Simulation summary

3R graphite (carbon), +2.4% uniaxial strain along [1-100] by rev-vdW-DF2 → strain energy 15.36 meV/atom, uniaxial stress (tension positive) 23.27 GPa
alpha-plumbic oxide, -0.8% uniaxial strain along [001] by r2SCAN → strain energy 0.430 meV/atom, uniaxial stress (tension positive) -1.031 GPa
SnSr3Te4 in Pmm2, #25, +2% uniaxial strain along [001], other dimensions held by PBEsol → strain energy 2.226 meV/atom, uniaxial stress (tension positive) 1.104 GPa
Ni3In in P63/mmc, -2.4% uniaxial strain along [0001] by HSE06 (remark: doubtful) → strain energy 4.121 meV/atom, uniaxial stress (tension positive) -4.763 GPa
CoPd4In3 in P2/m, -0.8% biaxial strain in the (001) plane by PET-OMat-S (machine-learned potential) → strain energy 0.789 meV/atom, average in-plane normal stress (+ tensile, − compressive) -0.952 GPa
D023 InPd3, +0.5% uniaxial strain along [001] by PET-OMat-S (machine-learned potential) → strain energy 0.074 meV/atom, uniaxial stress (tension positive) 0.306 GPa
Ag2Pd3 in P4/mmm, #123, +1% biaxial strain in the (001) plane by EAM (force field) → strain energy 1.089 meV/atom, average in-plane normal stress (+ tensile, − compressive) 1.079 GPa
Mg3Zr2Hf in I4/mmm, #139, -1% biaxial strain in the (110) plane by PET-OMAD-S (machine-learned potential) → strain energy 0.549 meV/atom, average in-plane normal stress (+ tensile, − compressive) -0.391 GPa
Zr2AgNi3In2 in P-4m2, +1.5% uniaxial strain along [001] by PET-OMat-S (machine-learned potential) → strain energy 0.644 meV/atom, uniaxial stress (tension positive) 0.792 GPa
Cs2RbTl3I6 in C2/m, -3.6% biaxial strain in the (001) plane by PBEsol → strain energy 4.727 meV/atom, average in-plane normal stress (+ tensile, − compressive) -0.453 GPa
Ti3Zr3C2N4 in Pmm2, #25, +1.2% uniaxial strain along [010] by PET-OMAD-S (machine-learned potential) → strain energy 2.199 meV/atom, uniaxial stress (tension positive) 5.307 GPa
rhombohedral cadmium metastannate, -2% uniaxial strain along [11-20] by PET-OMAD-S+D3(BJ) (machine-learned potential) → strain energy 2.493 meV/atom, uniaxial stress (tension positive) -3.047 GPa
AuSbO2 in R-3m, #166, -1% biaxial strain in the (0001) plane by MS1 → strain energy 1.208 meV/atom, average in-plane normal stress (+ tensile, − compressive) -0.979 GPa
PoSe2 in R-3m, #166, +1% uniaxial strain along [1-100] by LDA → strain energy 0.442 meV/atom, uniaxial stress (tension positive) 0.508 GPa
Sr3BiO6 in R-3, +1% uniaxial strain along [0001] by PBEsol → strain energy 0.349 meV/atom, uniaxial stress (tension positive) 0.882 GPa
Ca5Pt4 in C2/m, +2.25% biaxial strain in the (001) plane, other dimensions held by r2SCAN → strain energy 9.808 meV/atom, average in-plane normal stress (+ tensile, − compressive) 2.855 GPa
PdCo2SiO4 in Fmm2, #42, +3% biaxial strain in the (001) plane, other dimensions held by MACE-MPA-0 (machine-learned potential) → strain energy 14.56 meV/atom, average in-plane normal stress (+ tensile, − compressive) 5.955 GPa
Zn3CdO4 in P-4m2, #115, -0.75% biaxial strain in the (001) plane by LDA → strain energy 0.314 meV/atom, average in-plane normal stress (+ tensile, − compressive) -0.554 GPa
36H-SiC in P3m1, -1.5% biaxial strain in the (0001) plane by CHGNet 0.3.0 (machine-learned potential) → strain energy 4.674 meV/atom, average in-plane normal stress (+ tensile, − compressive) -5.480 GPa
beta-beryllium monoxide, -2% uniaxial strain along [100] by MACE-MPA-0 (machine-learned potential) → strain energy 2.610 meV/atom, uniaxial stress (tension positive) -5.839 GPa
6H hexagonal perovskite Ta2SrBa3O9, +0.8% biaxial strain in the (0001) plane by SevenNet-l3i5 (machine-learned potential) → strain energy 1.067 meV/atom, average in-plane normal stress (+ tensile, − compressive) 1.244 GPa
MgHg2STe2 in I-4m2, #119, +1% biaxial strain in the (110) plane by PBEsol → strain energy 0.689 meV/atom, average in-plane normal stress (+ tensile, − compressive) 0.362 GPa
ZrPt2S6 in C2/m, -0.5% uniaxial strain along [010] by r2SCAN+D3(BJ) → strain energy 0.273 meV/atom, uniaxial stress (tension positive) -0.833 GPa
Cu4In4Se7S in Imm2, -3.6% uniaxial strain along [010], other dimensions held by SG4 → strain energy 10.49 meV/atom, uniaxial stress (tension positive) -3.903 GPa
GeSc4Se7 in P-3m1, +0.75% uniaxial strain along [11-20] by rev-vdW-DF2 → strain energy 0.339 meV/atom, uniaxial stress (tension positive) 0.635 GPa
AgCrZr2 in P4/mmm, #123, -2% biaxial strain in the (001) plane by r2SCAN (remark: doubtful) → strain energy 5.306 meV/atom
Al2PdFe2B2 in Cmmm, #65, -1.6% biaxial strain in the (001) plane by PET-OMat-S (machine-learned potential) → strain energy 5.360 meV/atom, average in-plane normal stress (+ tensile, − compressive) -5.165 GPa
TiGeSe in P4/nmm, #129, +0.5% uniaxial strain along [100] by CHGNet 0.3.0 (machine-learned potential) → strain energy 0.100 meV/atom, uniaxial stress (tension positive) 0.409 GPa
HfCoGe in Pnma, +2.4% biaxial strain in the (001) plane by r2SCAN (remark: doubtful) → strain energy 13.56 meV/atom
TaP in I41md, +1.6% uniaxial strain along [110] by LDA → strain energy 5.060 meV/atom, uniaxial stress (tension positive) 6.581 GPa
Co2WSi3 in P-4m2, +1.6% biaxial strain in the (001) plane, other dimensions held by PET-OMat-S (machine-learned potential) → strain energy 9.100 meV/atom, average in-plane normal stress (+ tensile, − compressive) 6.359 GPa
Ga4In2Te3S3 in Cm, #8, +2.25% shear strain between [010] and [001] by rev-vdW-DF2 → strain energy 0.424 meV/atom, shear stress 0.221 GPa